The point defect Ru_Nb in fergusonite LaNbO4 (1 in 4) was studied in PBEsol, where its substitutional energy equals 7.57 eV.
The point defect Al_Ge in Ge2OSc4 (space group I4/mmm) (1 in 10) was studied in PBEsol, where its substitutional energy equals 1.37 eV.